Calculated properties

When Ni3Cu7 in C2/m is calculated with MS-PBEl, the density of states N(E) averaged over approximately EF ± 0.2 eV is 0.636 states/eV per atom.
When the (111) surface of Sc6In2N in Fm-3m (15.4 Å film) is calculated with PBEsol, the density of states N(E) averaged over approximately EF ± 0.2 eV is 1.056 states/eV per atom.
When a (100)-oriented orthorhombic Sc3Rh surface in #62 (9.8 Å slab) is calculated with HSE06, the density of states N(E) averaged over approximately EF ± 0.2 eV is 1.104 states/eV per atom.
When a (100)-oriented orthorhombic Ga3NPSb surface in #44 (7.3 Å slab) is calculated with PBEsol, the density of states N(E) averaged over approximately EF ± 0.2 eV is 0.138 states/eV per atom.
We ran HSE06 on the (100) surface of CaRuNiGa2 in I-4m2 (8.3 Å film) and found that its density of states N(E) averaged over approximately EF ± 0.2 eV is 0.283 states/eV per atom.
When the (100) surface of Ta3Mo in I4/mmm (11.5 Å film) is calculated with r2SCAN, the density of states N(E) averaged over approximately EF ± 0.2 eV is 1.077 states/eV per atom.
When a (0001)-oriented hexagonal ZrCu3 surface in #194 (8.4 Å slab) is calculated with PBEsol, the density of states N(E) averaged over approximately EF ± 0.2 eV is 0.808 states/eV per atom.
When the (110) surface of Sr2MgZn in P4/mmm (11.0 Å film) is calculated with rev-vdW-DF2 (remark: doubtful), the density of states N(E) averaged over approximately EF ± 0.2 eV is 0.932 states/eV per atom.
When a (100)-oriented orthorhombic TiIr2 surface in #65 (7.7 Å slab) is calculated with PBEsol, the density of states N(E) averaged over approximately EF ± 0.2 eV is 0.884 states/eV per atom.
When a (110)-oriented tetragonal WMo2Cr surface in #123 (8.7 Å slab) is calculated with r2SCAN+rVV10, the density of states N(E) averaged over approximately EF ± 0.2 eV is 0.884 states/eV per atom.
We ran HSEsol on a two-dimensional crystal of monoclinic V2MoTe6 in #12 (2-layer-thick film) (remark: doubtful) and found that its density of states N(E) averaged over approximately EF ± 0.2 eV is 0.202 states/eV per atom.
We ran HSE06 on a (010)-oriented orthorhombic Au7Zn2Ga2 surface in #44 (6.2 Å slab) and found that its density of states N(E) averaged over approximately EF ± 0.2 eV is 0.231 states/eV per atom.
When the (010) surface of Zr2CrN3 in Immm (9.0 Å film) is calculated with HISS, the density of states N(E) averaged over approximately EF ± 0.2 eV is 0.197 states/eV per atom, the spin polarisation in the vicinity of the Fermi level is -27.34 % and the largest local magnetic moment (spin contribution) is 3.163 μB.
We ran BLYP on rhombohedral HfZrTi2N4 in #166 and found that its density of states N(E) averaged over approximately EF ± 0.2 eV is 0.403 states/eV per atom.
When a film with its surfaces parallel to the (10-10) planes of Mg3Y2Au4 (roughly 8 angstroms thick, using the ordered phase's crystallographic axes, outermost gold atoms replaced by palladium) is calculated with PBEsol, the density of states N(E) averaged over approximately EF ± 0.2 eV is 0.553 states/eV per atom.
We ran HISS on a (010)-oriented orthorhombic AgCu5 surface in #65 (21.9 Å slab) (remark: doubtful) and found that its density of states N(E) averaged over approximately EF ± 0.2 eV is 0.183 states/eV per atom.